DFT results

## Ta4GeSi, (101) surface slab, roughly 8 Å in thickness, outermost Ge sites occupied by Ti
GGA-PBEsol results
mean distance to the nearest neighbour: 2.589 Å
height between the outermost atoms: 6.825 Å
distance from a replaced site to the nearest atom of the rest of the film: 2.728 Å